Calculated properties

- Ga2TiO5 (space group Cmcm), (023) surface: r2SCAN surface energy per unit area 0.98 J m⁻²
- Sr3YFeN4 (space group P21/m): r2SCAN (remark: the magnetic order is undecided) highest magnetic moment on any atom 2.00 Bohr magnetons, net magnetization 0.00 T, absolute value of the spin polarization at EF 0.00 %, energy of the lowest non-ferromagnetic order relative to the ferromagnetic state -38 meV per magnetic atom
- NbV3Cr4Al4 (space group P-3m1), (11-21) facet: r2SCAN workfunction 4.35 eV
- BaMg2Te3 (space group Immm): r2SCAN volume 33.3 Å^3/atom
- Mn3Pb (space group Cmcm), (010) surface: r2SCAN workfunction 4.16 eV
- V8B (space group Cmcm): r2SCAN theoretical Eg 0.00 eV
- Na3Mg2Hf2O6N (space group C2/m): r2SCAN volume 11.3 Å^3/atom
- CuAuVO5 (space group Cmme): r2SCAN+U magnetization M 0.00 μB/atom
- rhodium vanadate (space group P2/c): HSE06 theoretical Eg 0.71 eV
- AgCuBr2 (space group P-4m2): r2SCAN bulk modulus B 39 GPa
- YBi2SbTe6 (space group C2/m): r2SCAN+rVV10 formation energy per atom -0.58 eV/atom
- Y2PdAs2 (space group P63/mmc): r2SCAN shear elastic modulus 42 GPa, modulus of elasticity 110 GPa